Relaxed structures from a DFT study of Mn on Hf's site in HfZrO4 (P-1)

They can include metastable forms and reference structures, such as a clean host or a free molecule. Learned potentials proposed many of the starting structures, and made any amorphous part.

A periodic cell (Hf23MnO96Zr24, charge +1, atomic moments summing to 2.1 μB), relaxed in r2SCAN with forces of up to 0.15 eV/Å left:
144
Lattice="4.2063 -10.4216 -5.2528 -4.2767 -10.3946 5.2606 -6.9153 -0.0147 -10.4522" pbc="T T T"
Zr -3.61 -10.666 -14.212
O -2.728 -9.275 -12.762
O -4.328 -11.308 -12.269
O -4.263 -6.081 -12.26
Zr -0.932 -10.182 -11.975
Hf -3.147 -12.82 -11.565
Hf -3.158 -7.605 -11.534
O -4.87 -13.889 -11.283
O -4.877 -8.683 -11.267
O -6.635 -16.948 -10.567
O -6.723 -11.722 -10.575
O -1.6 -11.695 -10.594
O -6.7 -6.501 -10.579
O -6.716 -1.283 -10.588
O -2.038 -9.138 -10.324
O -7.127 -19.484 -10.228
O -3.975 -17.385 -9.682
O -3.916 -12.179 -9.658
O -3.902 -6.949 -9.653
Mn -5.542 -18.343 -9.632
Hf -5.634 -13.257 -9.384
Hf -5.618 -8.04 -9.372
Hf -0.47 -8.041 -9.374
Hf -5.603 -2.83 -9.371
Zr -2.698 -5.436 -8.951
Zr -7.821 -15.911 -8.927
Zr -2.735 -15.849 -8.942
Zr -7.855 -10.651 -8.929
Zr -2.722 -10.659 -8.945
Zr -7.823 -5.437 -8.946
O -4.477 -14.789 -8.679
O -4.449 -9.552 -8.662
O 0.708 -9.526 -8.654
O -4.413 -4.314 -8.656
O -6.305 -17.258 -8.033
O -6.281 -11.808 -7.956
O -1.137 -11.791 -7.971
O -6.231 -6.574 -7.956
O -1.12 -6.573 -7.98
O -6.237 -1.381 -7.971
O -6.749 -14.323 -7.714
O -1.654 -14.29 -7.748
O -6.753 -9.066 -7.715
O -1.614 -9.074 -7.722
O -6.731 -3.869 -7.724
O 1.68 -11.335 -7.074
O -3.451 -16.515 -7.042
O -8.572 -11.287 -7.009
O -3.453 -11.314 -7.036
O -8.533 -6.09 -7.029
O -3.426 -6.091 -7.033
Zr -0.029 -10.2 -6.758
Zr -5.155 -15.405 -6.733
Zr -5.166 -10.2 -6.745
Zr -5.143 -4.979 -6.749
Hf -2.283 -18.015 -6.312
Hf -7.4 -12.818 -6.31
Hf -2.264 -12.813 -6.325
Hf -7.347 -7.584 -6.33
Hf -2.256 -7.603 -6.324
O -3.99 -19.104 -6.003
O -9.115 -13.876 -6.012
O -3.994 -13.903 -6.03
O -3.985 -8.683 -6.03
O 1.201 -8.717 -6.031
O -9.105 -8.639 -5.993
O -3.952 -3.461 -6.042
O -0.707 -11.703 -5.353
O -0.685 -6.499 -5.359
O -5.853 -16.883 -5.346
O -0.714 -16.903 -5.348
O -5.853 -11.678 -5.329
O -5.848 -6.487 -5.326
O -6.316 -14.319 -5.092
O -1.184 -14.344 -5.129
O -6.32 -9.124 -5.097
O -1.152 -9.138 -5.121
O -6.267 -3.929 -5.106
O -1.148 -3.928 -5.133
O 2.1 -12.163 -4.458
O 2.14 -6.953 -4.454
O -3.01 -1.704 -4.47
O -3.048 -17.338 -4.43
O -8.192 -12.091 -4.432
O -3.038 -12.145 -4.441
O -3.017 -6.942 -4.434
Hf 0.388 -13.237 -4.158
Hf 0.415 -8.04 -4.154
Hf -4.746 -13.227 -4.124
Hf -4.723 -8.028 -4.127
Hf -4.703 -2.818 -4.141
Zr -1.841 -15.846 -3.704
Zr -6.985 -10.616 -3.721
Zr -1.831 -10.643 -3.717
Zr -1.807 -5.435 -3.724
O 1.569 -14.744 -3.453
O 1.564 -9.559 -3.451
O -3.566 -14.731 -3.417
O -3.558 -9.528 -3.418
O -8.947 -9.351 -3.424
O -3.53 -4.314 -3.428
O -0.254 -16.984 -2.726
O -0.247 -11.77 -2.739
O -5.427 -11.74 -2.747
O -5.351 -6.567 -2.72
O -0.215 -6.571 -2.745
O -0.736 -14.265 -2.508
O -5.867 -14.246 -2.479
O -5.884 -9.055 -2.482
O -0.735 -9.06 -2.502
O -0.699 -3.863 -2.515
O -0.753 -19.49 -2.448
O -2.555 -16.511 -1.786
O -7.725 -11.256 -1.841
O -2.564 -11.311 -1.809
O -2.534 -6.095 -1.812
Zr -4.287 -15.395 -1.503
Zr 0.861 -15.395 -1.543
Zr -4.274 -10.182 -1.505
Zr 0.838 -10.195 -1.532
Zr -4.26 -4.991 -1.512
Zr 0.891 -4.984 -1.545
Hf -1.372 -18.017 -1.061
Hf -6.518 -12.777 -1.083
Hf -1.379 -12.81 -1.091
Hf -1.358 -7.591 -1.093
Hf -1.352 -2.406 -1.102
O -3.089 -13.888 -0.788
O -3.07 -8.687 -0.783
O -3.062 -3.484 -0.798
O -4.949 -11.686 -0.117
O -0.278 -14.376 0.105
O -0.269 -9.14 0.112
O -0.242 -3.921 0.102
O -5.39 -9.122 0.152
O -2.135 -12.136 0.803
O -2.113 -6.933 0.798
Hf -3.836 -13.24 1.103
Hf -3.819 -8.014 1.113
Zr -6.062 -10.631 1.546
O -2.657 -14.748 1.806
O -2.645 -9.502 1.849
O -4.477 -11.759 2.511
Zr -3.383 -10.192 3.752

A periodic cell (Hf23MnO96Zr24, charge -1, atomic moments summing to 3.9 μB), relaxed in r2SCAN:
144
Lattice="4.2063 -10.4216 -5.2528 -4.2767 -10.3946 5.2606 -6.9153 -0.0147 -10.4522" pbc="T T T"
Zr -3.553 -10.599 -14.151
O -2.627 -9.215 -12.815
O -4.358 -11.34 -12.264
O -4.298 -6.115 -12.266
Zr -0.926 -10.172 -12.019
Hf -3.154 -12.808 -11.554
Hf -3.122 -7.647 -11.583
O -4.868 -13.893 -11.253
O -4.879 -8.681 -11.257
O -6.787 -16.822 -10.619
O -6.722 -11.693 -10.558
O -1.588 -11.7 -10.581
O -6.701 -6.495 -10.564
O -6.678 -1.268 -10.554
O -2.026 -9.133 -10.309
O -3.932 -17.381 -9.662
O -3.887 -6.964 -9.657
Mn -5.53 -18.36 -9.574
O -3.907 -12.161 -9.647
Hf -5.63 -13.237 -9.361
Hf -5.603 -8.035 -9.369
Hf -0.468 -8.038 -9.376
Hf -5.593 -2.831 -9.361
Zr -2.698 -5.453 -8.955
Zr -7.825 -15.886 -8.929
Zr -2.738 -15.851 -8.938
Zr -7.848 -10.637 -8.914
Zr -2.703 -10.645 -8.945
Zr -7.825 -5.435 -8.926
O -4.462 -14.759 -8.663
O -4.438 -9.549 -8.654
O 0.703 -9.544 -8.663
O -4.425 -4.347 -8.66
O -6.284 -17.056 -7.982
O -1.125 -11.781 -7.963
O -1.112 -6.573 -7.97
O -6.264 -11.779 -7.946
O -6.234 -6.571 -7.95
O -6.225 -1.393 -7.944
O -6.759 -14.28 -7.709
O -1.638 -14.271 -7.736
O -6.74 -9.06 -7.71
O -1.604 -9.067 -7.713
O -6.73 -3.868 -7.71
O -3.443 -16.497 -7.025
O -8.562 -11.279 -6.985
O -3.431 -11.295 -7.018
O 1.703 -11.301 -7.041
O -8.545 -6.082 -7.01
O -3.416 -6.093 -7.024
Zr -5.193 -15.43 -6.749
Zr -5.163 -10.198 -6.729
Zr -0.022 -10.196 -6.747
Zr -5.142 -4.984 -6.739
Hf -2.281 -18.009 -6.313
Hf -7.395 -12.807 -6.294
Hf -2.274 -12.814 -6.312
Hf -7.354 -7.587 -6.308
Hf -2.246 -7.602 -6.314
O -3.986 -19.082 -6.004
O -9.119 -13.876 -6.01
O -3.993 -13.893 -6.031
O -9.07 -8.655 -6.017
O -3.963 -8.678 -6.023
O 1.18 -8.69 -6.034
O -3.945 -3.473 -6.029
O -0.709 -16.898 -5.352
O -0.68 -6.493 -5.35
O -5.84 -16.905 -5.333
O -5.833 -11.695 -5.332
O -0.699 -11.695 -5.345
O -5.811 -6.483 -5.324
O -6.311 -14.348 -5.098
O -1.167 -14.337 -5.117
O -6.282 -9.127 -5.094
O -1.154 -9.137 -5.109
O -6.267 -3.931 -5.096
O -1.133 -3.934 -5.115
O -3.03 -17.346 -4.417
O -8.143 -12.174 -4.393
O -3.023 -12.155 -4.418
O 2.127 -12.138 -4.436
O -2.999 -6.948 -4.414
O 2.117 -6.944 -4.444
O -2.976 -1.744 -4.414
Hf 0.417 -13.213 -4.151
Hf -4.751 -13.223 -4.128
Hf -4.72 -8.027 -4.122
Hf 0.418 -8.03 -4.144
Hf -4.703 -2.811 -4.135
Zr -1.836 -15.834 -3.706
Zr -7.012 -10.607 -3.674
Zr -1.823 -10.64 -3.705
Zr -1.8 -5.429 -3.707
O 1.569 -14.739 -3.456
O -3.569 -14.731 -3.417
O -8.709 -9.56 -3.389
O -3.549 -9.535 -3.418
O 1.583 -9.538 -3.439
O -3.534 -4.33 -3.424
O -0.257 -16.973 -2.749
O -5.367 -11.764 -2.706
O -0.244 -11.767 -2.73
O -5.348 -6.558 -2.717
O -0.222 -6.567 -2.732
O -0.752 -19.466 -2.464
O -5.875 -14.257 -2.474
O -0.739 -14.252 -2.496
O -0.728 -9.058 -2.493
O -5.852 -9.047 -2.47
O -0.701 -3.851 -2.495
O -2.564 -16.491 -1.792
O -7.673 -11.288 -1.757
O -2.544 -11.284 -1.783
O -2.525 -6.079 -1.786
Zr -4.285 -15.387 -1.499
Zr 0.841 -15.374 -1.522
Zr -4.278 -10.19 -1.5
Zr 0.866 -10.191 -1.521
Zr -4.253 -4.975 -1.503
Zr 0.897 -4.99 -1.534
Hf -1.372 -17.986 -1.06
Hf -6.501 -12.785 -1.063
Hf -1.369 -12.797 -1.072
Hf -1.353 -7.595 -1.079
Hf -1.329 -2.38 -1.067
O -3.092 -13.868 -0.786
O -3.077 -8.669 -0.789
O -3.054 -3.454 -0.8
O -4.932 -11.683 -0.081
O -0.285 -14.302 0.13
O -0.277 -9.127 0.128
O -0.242 -3.919 0.119
O -0.221 -19.46 0.176
O -5.393 -9.123 0.153
O -2.13 -12.133 0.826
O -2.107 -6.939 0.818
Hf -3.835 -13.228 1.123
Hf -3.825 -8.013 1.114
Zr -6.055 -10.625 1.561
O -2.663 -14.736 1.817
O -2.655 -9.515 1.836
O -4.469 -11.754 2.539
Zr -3.376 -10.157 3.772

A periodic cell (Hf23MnO96Zr24, charge -2, atomic moments summing to 4.8 μB), relaxed in r2SCAN:
144
Lattice="4.2063 -10.4216 -5.2528 -4.2767 -10.3946 5.2606 -6.9153 -0.0147 -10.4522" pbc="T T T"
Zr -3.558 -10.598 -14.185
O -2.598 -9.15 -12.873
O -4.348 -11.321 -12.26
O -4.351 -6.127 -12.257
Zr -0.923 -10.178 -12.024
Hf -3.159 -12.806 -11.557
Hf -3.128 -7.62 -11.566
O -4.876 -13.887 -11.255
O -4.876 -8.68 -11.255
O -6.805 -16.831 -10.591
O -6.723 -11.687 -10.559
O -1.586 -11.701 -10.586
O -6.711 -6.495 -10.561
O -6.657 -1.299 -10.559
O -2.033 -9.135 -10.325
O -3.906 -12.157 -9.65
O -3.891 -6.959 -9.648
Mn -5.595 -18.389 -9.363
Hf -5.629 -13.235 -9.356
Hf -5.613 -8.032 -9.36
Hf -0.471 -8.034 -9.377
Hf -5.596 -2.828 -9.363
Zr -2.733 -15.864 -8.957
Zr -7.839 -15.874 -8.912
Zr -7.849 -10.636 -8.914
Zr -2.704 -10.642 -8.948
Zr -7.832 -5.436 -8.919
Zr -2.692 -5.448 -8.944
O -4.462 -14.743 -8.65
O 0.694 -9.553 -8.677
O -4.43 -9.54 -8.657
O -4.424 -4.349 -8.66
O -1.123 -11.768 -7.969
O -1.102 -6.574 -7.96
O -6.323 -16.935 -7.871
O -6.251 -11.768 -7.948
O -6.247 -6.568 -7.95
O -6.226 -1.381 -7.945
O -6.77 -14.249 -7.706
O -1.615 -14.248 -7.723
O -6.733 -9.064 -7.719
O -1.606 -9.062 -7.722
O -6.732 -3.86 -7.713
O -3.44 -16.482 -7.01
O -8.567 -11.3 -7.005
O -3.427 -11.288 -7.02
O 1.703 -11.291 -7.039
O -8.552 -6.068 -7.008
O -3.404 -6.087 -7.02
Zr -0.023 -10.191 -6.751
Zr -5.198 -15.421 -6.745
Zr -5.167 -10.19 -6.735
Zr -5.146 -4.991 -6.738
Hf -2.285 -18.001 -6.32
Hf -7.4 -12.798 -6.295
Hf -2.271 -12.807 -6.312
Hf -7.408 -7.595 -6.278
Hf -2.242 -7.6 -6.312
O -9.075 -8.688 -6.107
O 1.142 -8.659 -6.056
O -3.995 -19.072 -6.015
O -9.118 -13.884 -6.004
O -3.987 -13.874 -6.026
O -3.953 -8.68 -6.027
O -3.942 -3.476 -6.026
O -5.834 -16.901 -5.3
O -0.713 -16.894 -5.348
O -5.828 -11.696 -5.334
O -0.696 -11.691 -5.346
O -5.742 -6.482 -5.342
O -0.68 -6.486 -5.345
O -6.306 -14.348 -5.095
O -1.166 -14.334 -5.107
O -6.276 -9.135 -5.1
O -1.162 -9.138 -5.11
O -6.269 -3.925 -5.1
O -1.131 -3.932 -5.114
O -3.025 -17.354 -4.41
O -8.135 -12.182 -4.385
O -3.017 -12.151 -4.41
O 2.126 -12.138 -4.438
O -2.989 -6.955 -4.407
O 2.113 -6.952 -4.43
O -8.037 -6.918 -4.425
O -2.972 -1.752 -4.409
Hf -4.745 -13.222 -4.132
Hf 0.416 -13.216 -4.145
Hf -4.725 -8.018 -4.133
Hf 0.414 -8.027 -4.146
Hf -4.704 -2.811 -4.133
Zr -1.835 -15.838 -3.697
Zr -6.998 -10.613 -3.674
Zr -1.821 -10.635 -3.702
Zr -1.803 -5.427 -3.706
O -3.568 -14.733 -3.42
O 1.561 -14.739 -3.449
O -8.692 -9.602 -3.383
O -3.552 -9.536 -3.424
O 1.567 -9.545 -3.446
O -3.534 -4.331 -3.425
O -0.251 -16.97 -2.74
O -5.362 -11.766 -2.706
O -0.243 -11.769 -2.728
O -5.341 -6.555 -2.711
O -0.232 -6.567 -2.73
O -0.764 -19.451 -2.521
O -5.871 -14.257 -2.474
O -0.741 -14.255 -2.488
O -0.733 -9.055 -2.491
O -5.853 -9.042 -2.478
O -0.712 -3.849 -2.493
O -2.561 -16.487 -1.787
O -2.542 -11.279 -1.78
O -2.525 -6.07 -1.781
O -7.661 -11.287 -1.74
Zr -4.278 -15.391 -1.498
Zr 0.832 -15.39 -1.503
Zr -4.28 -10.186 -1.507
Zr 0.87 -10.185 -1.522
Zr -4.257 -4.968 -1.5
Zr 0.88 -4.985 -1.525
Hf -1.362 -18.01 -1.052
Hf -6.5 -12.791 -1.059
Hf -1.368 -12.796 -1.071
Hf -1.358 -7.593 -1.078
Hf -1.326 -2.373 -1.07
O -3.094 -13.865 -0.79
O -3.087 -8.656 -0.805
O -3.054 -3.45 -0.796
O -4.932 -11.681 -0.085
O -0.392 -19.571 0.059
O -0.287 -14.301 0.138
O -5.402 -9.125 0.129
O -0.278 -9.122 0.124
O -0.251 -3.924 0.121
O -2.125 -12.144 0.823
O -2.112 -6.943 0.821
Hf -3.837 -13.222 1.122
Hf -3.834 -8.017 1.106
Zr -6.053 -10.621 1.554
O -2.675 -14.732 1.82
O -2.679 -9.548 1.781
O -4.484 -11.76 2.529
Zr -3.376 -10.135 3.76

A periodic cell (Hf23MnO96Zr24, atomic moments summing to 2.9 μB), relaxed in r2SCAN:
144
Lattice="4.2063 -10.4216 -5.2528 -4.2767 -10.3946 5.2606 -6.9153 -0.0147 -10.4522" pbc="T T T"
Zr -3.573 -10.616 -14.153
O -2.675 -9.256 -12.781
O -4.385 -11.371 -12.278
O -4.273 -6.118 -12.271
Zr -0.976 -10.151 -12.004
Hf -3.162 -12.812 -11.561
Hf -3.133 -7.665 -11.573
O -4.864 -13.916 -11.251
O -4.89 -8.693 -11.252
O -6.635 -16.952 -10.565
O -6.727 -11.723 -10.566
O -1.607 -11.688 -10.591
O -6.7 -6.501 -10.574
O -6.696 -1.278 -10.568
O -7.112 -19.484 -10.259
O -2.028 -9.128 -10.299
O -3.963 -17.371 -9.683
O -3.916 -12.169 -9.652
O -3.893 -6.965 -9.657
Mn -5.516 -18.357 -9.612
Hf -5.634 -13.252 -9.371
Hf -5.609 -8.04 -9.375
Hf -0.468 -8.033 -9.373
Hf -5.603 -2.83 -9.371
Zr -2.703 -5.449 -8.962
Zr -7.807 -15.918 -8.918
Zr -2.732 -15.838 -8.934
Zr -7.852 -10.648 -8.925
Zr -2.714 -10.65 -8.942
Zr -7.821 -5.436 -8.942
O -4.463 -14.767 -8.661
O -4.448 -9.554 -8.655
O 0.702 -9.538 -8.663
O -4.423 -4.332 -8.666
O -6.261 -17.155 -8.016
O -1.132 -11.785 -7.969
O -6.227 -6.568 -7.957
O -1.118 -6.569 -7.976
O -6.232 -1.39 -7.956
O -6.275 -11.794 -7.949
O -6.755 -14.306 -7.715
O -1.646 -14.277 -7.74
O -6.751 -9.063 -7.713
O -1.608 -9.068 -7.712
O -6.733 -3.866 -7.719
O 1.692 -11.316 -7.061
O -3.443 -16.502 -7.033
O -8.564 -11.274 -6.99
O -3.44 -11.302 -7.021
O -8.535 -6.095 -7.029
O -3.419 -6.086 -7.028
Zr -0.027 -10.2 -6.753
Zr -5.18 -15.428 -6.742
Zr -5.163 -10.2 -6.737
Zr -5.141 -4.975 -6.747
Hf -2.285 -18.012 -6.311
Hf -7.396 -12.813 -6.304
Hf -2.275 -12.817 -6.312
Hf -7.333 -7.578 -6.329
Hf -2.251 -7.601 -6.319
O -3.999 -19.084 -6.012
O -9.114 -13.878 -6.016
O -4 -13.898 -6.029
O -3.975 -8.675 -6.027
O 1.196 -8.705 -6.034
O -9.091 -8.632 -5.986
O -3.959 -3.45 -6.05
O -0.705 -11.698 -5.351
O -0.68 -6.493 -5.357
O -5.851 -16.897 -5.344
O -0.708 -16.9 -5.344
O -5.851 -11.679 -5.328
O -5.831 -6.479 -5.325
O -6.318 -14.334 -5.098
O -1.174 -14.339 -5.12
O -6.298 -9.115 -5.102
O -1.149 -9.135 -5.113
O -6.266 -3.925 -5.1
O -1.149 -3.928 -5.13
O 2.143 -6.949 -4.462
O -2.999 -1.717 -4.453
O -3.034 -17.343 -4.42
O -3.034 -12.152 -4.424
O -8.178 -12.122 -4.418
O 2.114 -12.143 -4.45
O -3.005 -6.944 -4.423
Hf 0.409 -13.22 -4.153
Hf 0.418 -8.032 -4.15
Hf -4.756 -13.222 -4.127
Hf -4.718 -8.023 -4.123
Hf -4.704 -2.809 -4.142
Zr -1.837 -15.836 -3.702
Zr -7.022 -10.585 -3.71
Zr -1.827 -10.641 -3.709
Zr -1.802 -5.427 -3.716
O -8.809 -9.376 -3.465
O -3.57 -14.731 -3.418
O 1.574 -14.741 -3.448
O -3.555 -9.532 -3.421
O 1.578 -9.535 -3.436
O -3.534 -4.32 -3.432
O -0.251 -16.982 -2.726
O -0.255 -11.773 -2.737
O -5.408 -11.74 -2.732
O -5.35 -6.558 -2.718
O -0.215 -6.57 -2.742
O -0.755 -19.479 -2.46
O -0.732 -14.262 -2.499
O -5.877 -14.24 -2.479
O -0.733 -9.062 -2.499
O -5.87 -9.045 -2.481
O -0.695 -3.857 -2.506
O -2.554 -16.495 -1.783
O -2.557 -11.298 -1.791
O -7.724 -11.245 -1.828
O -2.526 -6.083 -1.797
Zr -4.293 -15.385 -1.504
Zr 0.862 -15.394 -1.534
Zr -4.282 -10.187 -1.507
Zr 0.855 -10.202 -1.526
Zr -4.255 -4.982 -1.507
Zr 0.902 -4.994 -1.546
Hf -1.372 -18.006 -1.064
Hf -6.526 -12.758 -1.09
Hf -1.376 -12.809 -1.083
Hf -1.357 -7.598 -1.088
Hf -1.342 -2.389 -1.079
O -3.093 -13.878 -0.788
O -3.078 -8.676 -0.788
O -3.058 -3.468 -0.799
O -4.944 -11.684 -0.103
O -0.279 -14.375 0.112
O -0.282 -9.139 0.123
O -0.241 -3.923 0.105
O -5.395 -9.123 0.151
O -2.133 -12.145 0.822
O -2.108 -6.939 0.808
Hf -3.839 -13.241 1.11
Hf -3.821 -8.016 1.112
Zr -6.061 -10.628 1.55
O -2.652 -14.748 1.81
O -2.648 -9.508 1.851
O -4.47 -11.757 2.527
Zr -3.39 -10.185 3.762

A periodic cell (Hf23MnO96Zr24, charge +2, atomic moments summing to 1.2 μB), relaxed in r2SCAN with forces of up to 0.22 eV/Å left:
144
Lattice="4.2063 -10.4216 -5.2528 -4.2767 -10.3946 5.2606 -6.9153 -0.0147 -10.4522" pbc="T T T"
Zr -3.6 -10.665 -14.215
O -2.729 -9.264 -12.771
O -4.319 -11.296 -12.264
O -4.261 -6.087 -12.266
Zr -0.928 -10.179 -11.983
Hf -3.14 -12.822 -11.562
Hf -3.158 -7.609 -11.526
O -4.873 -13.877 -11.291
O -4.881 -8.682 -11.263
O -6.633 -16.947 -10.561
O -6.719 -11.721 -10.57
O -1.595 -11.691 -10.593
O -6.697 -6.502 -10.575
O -6.709 -1.288 -10.587
O -2.039 -9.135 -10.327
O -7.12 -19.488 -10.229
O -3.95 -17.398 -9.676
Mn -5.529 -18.352 -9.627
O -3.904 -12.19 -9.648
O -3.898 -6.955 -9.646
Hf -5.627 -13.256 -9.378
Hf -5.617 -8.042 -9.365
Hf -0.477 -8.038 -9.371
Hf -5.601 -2.831 -9.37
Zr -2.699 -5.436 -8.951
Zr -7.803 -15.913 -8.924
Zr -2.734 -15.85 -8.945
Zr -7.845 -10.651 -8.925
Zr -2.72 -10.658 -8.945
Zr -7.814 -5.434 -8.942
O -4.482 -14.804 -8.683
O -4.451 -9.561 -8.665
O -4.417 -4.321 -8.66
O 0.716 -9.516 -8.645
O -6.29 -17.275 -8.031
O -6.277 -11.811 -7.952
O -1.135 -11.789 -7.966
O -6.229 -6.574 -7.954
O -1.12 -6.572 -7.975
O -6.236 -1.382 -7.97
O -6.746 -14.326 -7.713
O -1.652 -14.289 -7.748
O -6.751 -9.067 -7.714
O -1.613 -9.075 -7.724
O -6.731 -3.868 -7.725
O 1.678 -11.34 -7.067
O -3.448 -16.512 -7.032
O -8.568 -11.287 -7.005
O -3.447 -11.31 -7.026
O -8.531 -6.087 -7.023
O -3.421 -6.088 -7.026
Zr -0.035 -10.206 -6.756
Zr -5.157 -15.41 -6.73
Zr -5.166 -10.203 -6.74
Zr -5.143 -4.981 -6.746
Hf -2.28 -18.016 -6.309
Hf -7.392 -12.82 -6.307
Hf -2.266 -12.817 -6.324
Hf -7.341 -7.583 -6.326
Hf -2.257 -7.606 -6.323
O -3.983 -19.107 -5.991
O -9.115 -13.877 -6.02
O -3.997 -13.901 -6.028
O -3.981 -8.685 -6.026
O 1.209 -8.723 -6.027
O -9.101 -8.637 -5.994
O -3.95 -3.462 -6.037
O -0.684 -6.501 -5.356
O -5.852 -16.882 -5.344
O -0.713 -16.907 -5.341
O -5.853 -11.678 -5.324
O -0.708 -11.707 -5.348
O -5.836 -6.485 -5.325
O -6.316 -14.32 -5.092
O -1.181 -14.346 -5.129
O -6.314 -9.123 -5.099
O -1.149 -9.139 -5.121
O -6.269 -3.928 -5.107
O -1.143 -3.93 -5.133
O 2.099 -12.158 -4.455
O 2.136 -6.941 -4.461
O -3.01 -1.699 -4.462
O -3.051 -17.331 -4.423
O -8.187 -12.103 -4.427
O -3.041 -12.144 -4.433
O -3.016 -6.941 -4.428
Hf 0.388 -13.236 -4.157
Hf 0.409 -8.033 -4.153
Hf -4.757 -13.221 -4.121
Hf -4.728 -8.026 -4.124
Hf -4.707 -2.814 -4.139
Zr -1.833 -15.839 -3.701
Zr -7.007 -10.602 -3.721
Zr -1.826 -10.642 -3.713
Zr -1.803 -5.433 -3.72
O 1.573 -14.745 -3.456
O 1.575 -9.544 -3.45
O -3.56 -14.724 -3.413
O -3.551 -9.525 -3.413
O -8.905 -9.375 -3.428
O -3.524 -4.307 -3.422
O -0.252 -16.983 -2.72
O -0.242 -11.769 -2.732
O -5.429 -11.738 -2.741
O -5.35 -6.564 -2.716
O -0.214 -6.57 -2.74
O -0.733 -14.266 -2.507
O -5.867 -14.246 -2.478
O -5.88 -9.055 -2.479
O -0.73 -9.061 -2.503
O -0.69 -3.864 -2.516
O -0.747 -19.49 -2.448
O -2.562 -16.523 -1.787
O -7.726 -11.26 -1.832
O -2.567 -11.323 -1.806
O -2.538 -6.102 -1.808
Zr -4.296 -15.4 -1.503
Zr 0.865 -15.398 -1.538
Zr -4.282 -10.188 -1.505
Zr 0.839 -10.195 -1.528
Zr -4.266 -4.994 -1.512
Zr 0.895 -4.99 -1.543
Hf -1.358 -18.019 -1.059
Hf -6.518 -12.776 -1.082
Hf -1.365 -12.816 -1.087
Hf -1.352 -7.595 -1.09
Hf -1.343 -2.411 -1.099
O -3.078 -13.903 -0.786
O -3.066 -8.694 -0.782
O -3.055 -3.49 -0.795
O -4.945 -11.691 -0.11
O -0.273 -14.375 0.107
O -0.271 -9.14 0.113
O -0.241 -3.923 0.101
O -5.387 -9.124 0.154
O -2.134 -12.137 0.804
O -2.11 -6.932 0.801
Hf -3.838 -13.239 1.103
Hf -3.817 -8.014 1.115
Zr -6.055 -10.629 1.55
O -2.643 -14.746 1.801
O -2.64 -9.506 1.847
O -4.476 -11.761 2.515
Zr -3.378 -10.196 3.754

A periodic cell (Hf11MnO48Zr12, charge +3), relaxed in HSE06 with forces of up to 0.25 eV/Å left:
72
Lattice="-6.0065 5.1987 -5.2178 -6.0416 -5.2094 -5.2139 -3.3502 0.0228 10.493" pbc="T T T"
O -8.582 -0.842 -7.12
Zr -10.316 0.156 -6.587
Hf -7.328 -2.302 -6.289
Hf -7.36 2.815 -6.295
O -9.075 1.686 -6.028
O -10.948 -1.287 -5.27
O -6.247 1.336 -5.091
O -6.053 -3.795 -4.999
O -11.362 1.262 -4.97
O -8.158 -1.63 -4.489
O -8.137 3.556 -4.471
Hf -9.816 -2.807 -4.059
Hf -9.787 2.407 -4.134
Zr -6.951 -0.183 -3.758
Zr -12.069 -0.231 -3.621
O -8.59 0.903 -3.4
O -5.322 -2.131 -3.193
O -10.459 -1.341 -2.664
O -5.335 3.803 -2.677
O -5.759 1.228 -2.454
O -10.871 1.342 -2.436
O -5.959 -4.086 -2.196
O -2.592 -0.965 -1.922
O -7.506 -0.937 -1.877
O -7.712 4.232 -1.821
O -12.765 -0.827 -1.714
Zr -9.308 0.194 -1.503
Zr -14.502 0.196 -1.43
Zr -4.133 0.302 -1.431
Hf -6.531 -2.501 -0.977
Hf -6.477 2.784 -1.049
O -8.228 -3.528 -0.679
O -8.186 1.688 -0.737
O -2.942 1.697 -0.724
O -4.933 -1.272 -0.238
O -9.979 -1.244 -0.057
O -10.567 1.305 0.171
O -5.314 1.305 0.172
O -7.238 3.506 0.819
O -7.213 -1.737 0.856
O -12.36 -1.631 0.85
Hf -8.943 2.403 1.14
Hf -8.926 -2.821 1.179
Zr -11.053 -0.243 1.543
Zr -6.046 -0.187 1.525
Zr -0.882 -0.2 1.588
O -13.152 1.14 1.688
O -7.746 0.905 1.839
O -7.746 -4.295 1.924
O -2.558 0.95 1.893
O -9.584 -1.329 2.535
O -4.461 -1.329 2.47
O -9.554 3.899 2.568
O -10.095 -3.864 2.835
O -10.072 1.369 2.762
O -4.906 1.356 2.782
O -6.729 -0.836 3.455
Zr -3.36 0.225 3.73
Zr -8.432 0.288 3.754
Hf -5.516 -2.371 4.054
Hf -5.541 2.841 4.193
O -7.353 -3.33 4.431
O -7.272 1.789 4.483
O -9.131 -1.161 5.105
O -4.141 -1.251 5.179
O -9.153 4.006 5.191
O -4.483 1.326 5.42
O -6.545 -1.762 5.996
Mn -7.805 -2.81 6.136
Hf -8.021 2.425 6.372
Zr -5.082 -0.106 6.843
O -6.843 0.883 7.084
